At the DFT-r2SCAN level, a (103)-oriented ScFeCo surface (space group No. 74) shows a work function Φ of 3.80 eV. According to DFT-r2SCAN, CuZnAlS3 (space group No. 20) has a density of 3.70 g/cm3, an E_hull (compound itself excluded from the hull) of 45 meV per atom and an atomisation energy per atom of 3.90 eV atom⁻¹. According to RPBE, the (101) surface of KNi9Ge4 (space group I4/mcm) has a DFT (RPBE) adsorption energy for H* of -0.55 eV. According to DFT-HSE06, Gd2IrO6 (space group P212121) has a calculated Eg (direct) of 2.23 eV.